Computed values

formula & case & method & remark & stable charge with the Fermi level at the VBM of amorphous InGaZnO4 [e] & stable charge with the Fermi level at the CBM of amorphous InGaZnO4 [e] \\
\hline
C on O's site near the interface of amorphous SiO$_2$ on amorphous InGaZnO$_4$ (model 2) & 4.0 Å into the amorphous InGaZnO4 from interface 1 & TASK & one site in one model; shallow levels aren't counted; includes a wider rearrangement of the stack & 4 & -2 \\